formula; symmetry; case; functional; result
BaC2; Cmcm; -; r2SCAN meta-GGA; volume 17.6 Å³/atom
CuTaO3; R-3c; -; r2SCAN meta-GGA; "density 8.83 g/cm³; energy above competing phases 80 meV/atom; cohesive energy 6.28 eV/atom"
Fe2NiSiO6; C2/m; -; r²SCAN+U; "largest atomic moment 4.03 μB; magnetisation 0.12 T; lead of parallel spins over the best other order -112 meV per magnetic atom"
Pd2La2S5; C2/m; -; r²SCAN+rVV10; formation energy -1.55 eV/atom
FeGeTe3; C2/m; -; r²SCAN+rVV10; "density 6.09 g/cm³; energy above competing phases 139 meV/atom; cohesive energy 3.25 eV/atom; states at Fermi level 0.39 per eV per atom"
AsF5; I4/m; -; r²SCAN+rVV10; "shear modulus 22 GPa; Young's modulus 52 GPa"
Nb4CoSiTe4; Ibam; double counting: fixed, bands: pbesol, kelvin: 600; PBEsol+DMFT at 600 K with a fixed double counting, paramagnetic; "mass enhancement by DMFT 1.32; electronic heat capacity coefficient γ by DMFT, per formula unit 7.3 mJ/(mol K²); paramagnet's largest lasting local moment along one axis by DMFT 0.28 μB"
CsKCoH3; P3m1; -; r2SCAN meta-GGA; "largest atomic moment 1.72 μB; magnetisation 0.08 T; size of the spin polarisation at Fermi level 16 %"